First-principles data

We ran r2SCAN meta-GGA on a Si dangling bond (backed by three O) with added F near the interface of SiO2 on Si(110) (4.3 Å into the a-SiO<sub>2</sub> from interface 2) (remark: one site in one model; shallow levels aren't counted; a lower structure may be missing) and found that its most stable charge state over the full Si bandgap is 0.00 e.

When a Si dangling bond (backed by two N and one O) with B in place of the Si near the interface of Si4O5N2 on Si(001) (4.1 Å into the a-Si<sub>4</sub>O<sub>5</sub>N<sub>2</sub> from interface 1) is calculated with HSE06 hybrid DFT (remark: one site in one model; shallow levels aren't counted), the most stable charge state over the full Si bandgap is 0.00 e.

When a Si dangling bond (backed by two Si and one O) with added O near the interface of HfO2 on Si(001) (in the silicon, 0.5 Å away from interface 1 with HfO<sub>2</sub>, top (001) face) is calculated with r2SCAN meta-GGA (remark: one site in one model; shallow levels aren't counted; a lower structure may be missing; the passivant also bonds to other atoms), the most stable charge state over the full Si bandgap is -1 e.

When an O vacancy near the interface of a HfO<sub>2</sub> and SiO<sub>2</sub> bilayer on Si(110), HfO<sub>2</sub> outermost (2.5 Å deep in a-SiO<sub>2</sub> from interface 1 with the top (110) surface of Si, 2-fold Si-coordinated site) is calculated with r2SCAN meta-GGA (remark: one site in one model; shallow levels aren't counted), the most stable charge state over the full Si bandgap is 0.00 e.